Calculated properties

InGaTe2 (Pbca) by the study of doping limits (r²SCAN+rVV10, against HSE06's band edges) => n-type doping limit (E_CBM − EF) -0.37 eV, p-type pinning energy relative to the VBM -0.71 eV
Ti7Sn3O20 (Cmmm) by the study of doping limits (r²SCAN, against HSE06's band edges) => n-type doping limit (E_CBM − EF) -0.02 eV, p-type pinning energy relative to the VBM 1.33 eV